DFT results

Task: estimate the PBEsol result for orthorhombic IrRuY in Imma, No. 74.
Answer: volume 17.4 Å³/atom

Q: What does PET-MAD-S 1.6 (machine-learned potential) give for orthorhombic Hf₃Pd₆TiZr₂ in Cmm2, No. 35?
A: The volume is 18.1 Å³/atom.